## amorphous InGaZnO4 (cooled at 3 K/ps), H atom (of a hydroxyl; nearest O at 0.962 and 2.29 Å; its O has Zn at 1.99 Å (which has 4 O), In at 2.32 Å (6 O)) at interstitial H (charge -1; as a hydroxyl; nearest metals Zn at 2.5 Å, Ga at 2.7 Å, Ga at 2.8 Å, Zn at 2.8 Å and In at 2.9 Å)
r2SCAN meta-GGA results
remark: such values missed their lab check, which had only other elements; a learned potential made the glass; metals trap two of the electrons, and in HSE06 such forms are almost never as stable as charge +1
²H quadrupole coupling C_Q (eQV_zz/h): 0.311 MHz
quadrupole asymmetry parameter η: 0.01